Computed values

crystal, system, method, remark, "N 1s BE (vs. E_vac of the adsorbate-free surface, one-point calibration to experiment) [eV]", N 1s binding energy shift relative to the substrate peak [eV]
clean β-Si3N4(0001) surface, "surface N atom (bonded to 2 Si, and to Mg of the adsorbate; 0.3 Å below the adsorbate-free surface's top heavy atom; one of 2 alike) beside reacted MgCp2 (split into C5H5Mg (on N and Si) and C5H5 (on Si)), areal coverage of 0.67 per square nanometer", HSE06 ΔSCF on r²SCAN+rVV10 geometries, "its lab check passed, but had no case like this; the surface is metastable, as it has a lower form; other products may be lower", 401.52, -1.13